First-principles data

Calculations on W<sub>3</sub>H<sub>8</sub> in #65 with PET-OMAD-S (machine-learned potential) yield a lowest q = 0 optical phonon frequency ν<sub>opt</sub> (minus sign if imaginary) of -910.0 1/cm.
With DFT (PBEsol), we obtain for Ni3Si in Pm-3m (+3.6% biaxial strain in the (111) plane) a lowest q = 0 optical phonon frequency ν<sub>opt</sub> (minus sign if imaginary) of 163.7 1/cm.
With DFT (LDA), we obtain for L10 PtZn in #123 (+1% biaxial strain in the (001) plane) a lowest q = 0 optical phonon frequency ν<sub>opt</sub> (minus sign if imaginary) of 168.5 1/cm.
Calculations on K<sub>6</sub>NCl<sub>3</sub> in #225 with DFT (PBEsol) yield a lowest q = 0 optical phonon frequency ν<sub>opt</sub> (minus sign if imaginary) of -65.17 1/cm.
Calculations on ordered Hf<sub>0.5</sub>Zr<sub>0.5</sub> in #187 (+2% biaxial strain in the (0001) plane) with PET-MAD-S 1.6 (machine-learned potential) yield a lowest q = 0 optical phonon frequency ν<sub>opt</sub> (minus sign if imaginary) of 92.75 1/cm.
With DFT (PBE), we obtain for ScInN2 in R-3m (-1% biaxial strain in the (0001) plane) a lowest q = 0 optical phonon frequency ν<sub>opt</sub> (minus sign if imaginary) of 128.3 1/cm and an average electronic part of the relative permittivity of 9.118.
Calculations on CsTlHfF<sub>6</sub> in #156 with WC yield a lowest q = 0 optical phonon frequency ν<sub>opt</sub> (minus sign if imaginary) of 33.84 1/cm.
With rev-vdW-DF2, we obtain for 2H-tungsten ditelluride in #194 a lowest q = 0 optical phonon frequency ν<sub>opt</sub> (minus sign if imaginary) of 22.67 1/cm.